($\bar{1}$11) surface of monoclinic HfO$_2$, bare at first, after ligand exchange of 5.3 O per nm² at a ratio of 2 Cl per O, 1.31 nm² surface cell | r2SCAN+rVV10 (remark: a rebuilt layer, which a real surface needn't reach) | no. of broken back bonds (whole cell): 1